Computed values

dissociation of GeH₂F into GeHF and H in the gas phase by PBE0-D3(BJ)//ωB97X-D3(BJ) (remark: not checked against measurements) -> BDE(0 K) 1.86 eV
SiO₂/Si(111) stack, Si atom (bonded to 3 Si at 2.31 Å; 0.0 Å from the defect's centre; 1.2 Å into the Si from the interface) at a Si dangling bond (backed by three Si, a centre of the Pb family) (charge +1; 1.2 Å into the Si from the interface) in a stack by HSE06 hybrid DFT (remark: one small model of the interface) -> ground-state intrinsic atomic orbital charge q_IAO of Si 0.27 e